DFT results

r2SCAN on HSE06 geometries gives a complex of an Al dopant on a Zr site and a Hf dopant on a Zr site in monoclinic ZrO2 (P2_1/c) (charge 0, spin 1/2, about C1 symmetry, nucleus: Zr with 7 O at 2.05 to 2.32 Å, 2.32 Å from the atom with the most spin) (remark: a lower, rearranged state exists; the isotropic part is numerically unsure by about 3 MHz; the isotropic part lacks core polarization; in a test radical the isotropic part was over 25% off the all-electron value) an isotropic ⁹¹Zr hyperfine coupling a of 8.46 MHz. HSE06 predicts that a complex of an Al dopant on a Zr site and an Y dopant on a Hf site in HfZrO4 (Pc) (polar orthorhombic phase, Hf and Zr in alternate (001) planes, charge -1, spin 1/2, about C1 symmetry, nucleus: Zr with 7 O at 2.03 to 2.31 Å, 4.67 Å from the atom with the most spin) (remark: this charge is never the stable one; the isotropic part is numerically unsure by about 3 MHz; the isotropic part lacks core polarization) has an isotropic ⁹¹Zr hyperfine coupling a of -2.70 MHz. DD-PBE0 on HSE06 geometries gives a complex of a P dopant on a Si site and a P dopant on a Si site in zircon (ZrSiO4) (charge +1, spin 1/2, about Cs symmetry, nucleus: Zr with 8 O at 2.18 to 2.37 Å, with the most spin) (remark: hardly checked against measurements for such a metal; this charge is never the stable one; much of the isotropic part may be the PAW potential's error; the isotropic part is numerically unsure by about 3 MHz; the orbital term is left out, and may be large; the isotropic part lacks core polarization) an isotropic ⁹¹Zr hyperfine coupling a of 181 MHz.